Computed values

Formula; Space group; Theory; σ_abs/V for a small spherical nanoparticle in water at λ = 400–700 nm [μm²/μm³]; σ_abs/V for a small spherical nanoparticle in water at λ = 700–1350 nm [μm²/μm³]
Sc4HfRu5; P4/mmm; DFT-r2SCAN; 13; 10
Ni5AuZn6; Cmmm; DFT-r2SCAN; 22; 5.3
LaPt2In; R-3m; DFT-r2SCAN; 19; 6.3
Y6Rh5Pd; Cmmm; DFT-r2SCAN; 24; 5.9
CaLaPt8B2; P6/mmm; DFT-r2SCAN; 16; 5.0
AgHg2InS4; Cm; r2SCAN+rVV10; 5.6; 2.4
Zr2N; P-3m1; DFT-r2SCAN; 17; 5.9
Hf8C2O; C2/m; DFT-r2SCAN; 16; 6.6
NiPtAl; I4mm; DFT-r2SCAN; 23; 5.6
Pt2NbGe; Pmma; DFT-r2SCAN; 11; 4.0
Hf2Te3; R-3; r2SCAN+rVV10; 14; 8.8
MgTiCo2; Fm-3m; DFT-r2SCAN; 10; 4.9